With r2SCAN+rVV10, we obtain for Al2W3Mo2Ta (C2, #5) (biaxially strained by -1% in the (001) plane) a density of states within about 0.2 eV of the Fermi energy of 0.290 states/eV per atom.